Calculated properties

1. tetragonal HfNbFe2 intermetallic [P4/mmm]: DFT (r2SCAN) max. atomic-sphere spin moment ms 1.55 μB
2. monoclinic CsCu2MoBr8 (cesium copper molybdenum bromide) [C2/m]: r²SCAN+U+rVV10 Fermi-level DOS projected onto Cu 3d orbitals (per eV per Cu atom) 0.56, Fermi-level DOS projected onto Mo 4d orbitals (per eV per Mo atom) 0.20, Fermi-level DOS projected onto Br 4p orbitals (per eV per Br atom) 0.20